Formula & Theory & Remark & Result \\
\hline
TiN(001) in contact with InTaO$_4$(−111) & r2SCAN+rVV10 & this method failed a lab check: a work of adhesion's change between two substrates & work of separation (WoS) 1.65 J/m²; interfacial work of adhesion (bounded above by 2γ of the metal) 1.65 J/m²; contact angle 94 deg \\
BaAgSb(0001) [P6$_3$/mmc] with a NiSi$_2$(111) [Fm-3m] overlayer & r2SCAN+rVV10 & this method failed a lab check: work of separation & work of interfacial separation 0.77 J/m² \\
Fm-3m PbTe(100) on R-3m Ba2PCl(10-14) & r2SCAN+rVV10 & - & work of interfacial separation 0.88 J/m²; shortest interfacial contact distance 2.80 Å; interface dipole Δ 1.88 eV \\
SiC(110) [F-43m] with a ZrO$_2$(100) [P4$_2$/nmc] overlayer & r2SCAN+rVV10 & - & work of interfacial separation 2.33 J/m²; shortest interfacial contact distance 1.71 Å; interface dipole Δ -3.17 eV \\